At the r²SCAN level, Cl_O in a-InGaZnO₄ (cooling rate 3 K/ps) (O site with d(O–Zn) = 1.98 Å and d(O–In) = 2.15, 2.17, 2.19 Å in the defect-free cell) (remark: a learned potential made the glass; not checked against measurements; one site in one model) shows a reaction energy of filling the O vacancy (negative if favourable) (from ½Cl2, charge 0 when empty and +1 when filled, Fermi level at the conduction band minimum) of -2.36 eV and a reaction energy of filling the O vacancy (negative if favourable) (from ½Cl2, charge +2 when empty and +1 when filled, Fermi level at the conduction band minimum) of -1.29 eV.